Computed values

PBE0@PBE predicts that the (001) surface of ZrGeO4 [I41/a] (10.5 Å film) has a calculated electronic band gap of 6.66 eV.
PBEsol gives hexagonal MgY2C2 [P-6m2, hexagonal] a lattice parameter along the a axis of 3.737 Å, a unit-cell parameter c of 7.395 Å, a ρ_calc of 4.199 g cm⁻³, an average nearest-neighbor distance of 2.311 Å and a minimum interatomic distance of 2.158 Å.